Q: What does HSE06 give for SnF2 (space group Pbcn)?
A: The theoretical band gap is 4.01 eV.